HSE06 predicts that the H–As complex (H_i–As_Si) in alpha-quartz silica (P3221) (global-minimum configuration found for each charge state) (remark: not checked against measurements) has a V_rel (q = 0) of 24.6 Å3, a slope of the defect formation energy versus biaxial strain in the (001) plane (tensile positive) for charge state 0 of -103 meV/%, a lowest slope of formation energy vs. tensile strain among defect orientations, uniaxial stress along [100], charge 0 of -70 meV/% and a highest slope of formation energy vs. tensile strain among defect orientations, uniaxial stress along [100], charge 0 of -21 meV/%.
r²SCAN-D4//ωB97X-D3(BJ) gives the gas-phase dissociative electron attachment e⁻ + SiBr(OMe)2 → SiBr(OMe) + OCH3⁻ (remark: not checked against measurements) a thermochemical onset at 0 K of 1.55 eV.
PBEsol ΔSCF on r²SCAN+rVV10 geometries gives a C atom (bonded to 2 H and 2 C; C-C 1.53 Å; one of 4 alike) of gaseous (1,5-cyclooctadiene)(ethylcyclopentadienyl)iridium (Ir(EtCp)(cod)) (free molecule) (remark: its lab check passed, but lacked some of these elements) an E_B(C 1s) (E_vac = 0, calibrated to one experimental line) of 289.89 eV and an E_B(C 1s) − E_B(C 1s of C bonded to 4 H in gas-phase CH4) of -0.95 eV.
r²SCAN+rVV10 gives a free-standing (001) film of 6 cation layers cut from polar orthorhombic (Pca21) HfO2 (polar axis c, with 2 × (O replaced by NH) on each face per 26 Å² cell, faces named by its polarization as cut) (remark: not checked against measurements; the film left that phase as it relaxed, and what it became depends on the search) an effective coordination number (ECoN) of cation layer 1 from the positive polar face of 4.8, an effective coordination number (ECoN) of cation layer 2 from the positive polar face of 6.7, an effective coordination number (ECoN) of cation layer 3 from the positive polar face of 6.7, an effective coordination number (ECoN) of cation layer 4 from the positive polar face of 6.7, an effective coordination number (ECoN) of cation layer 5 from the positive polar face of 6.7 and an effective coordination number (ECoN) of cation layer 6 from the positive polar face of 4.8.